Simulation summary

HSE06 hybrid DFT gives InPrRa₂Se₅ in No. 36 a larger of the average electron and hole effective masses in HSE06 of 0.84 m0. r2SCAN meta-GGA gives CoHf₂In in No. 12 an average interband ε_2 from 800 to 2500 nm of 35.4, a ⟨σ_abs⟩/V over the 700–1350 nm band for a small sphere in H₂O of 5.3 μm² per μm³ and a ⟨σ_abs⟩/V over the 400–700 nm band for a small sphere in H₂O of 14.9 μm² per μm³.